Calculated properties

Calculations on Pm$\bar{3}$m CoAl (100) on a Pmn2$_{1}$ Cu$_{2}$HgSiS$_{4}$ (010) substrate with r2SCAN+rVV10 yield a closest atomic contact across the interface of 2.13 Å and a dipole potential step across the interface of -0.68 eV. With r2SCAN+rVV10, we obtain for Cmmm Ta$_{5}$B$_{6}$ (010) on a Pm$\bar{3}$m NbRh$_{3}$ (110) substrate a closest atomic contact across the interface of 1.87 Å. Calculations on Pm$\bar{3}$m ScPt$_{3}$ (111) on a P$\bar{3}$m1 Ba$_{5}$Ta$_{4}$O$_{15}$ (0001) substrate with r2SCAN+rVV10 yield a closest atomic contact across the interface of 2.15 Å and a dipole potential step across the interface of 3.07 eV. With r2SCAN+rVV10, we obtain for Pm$\bar{3}$m NiAl (110) on a F$\bar{4}$3m GaN (110) substrate a closest atomic contact across the interface of 1.93 Å and a dipole potential step across the interface of 0.07 eV.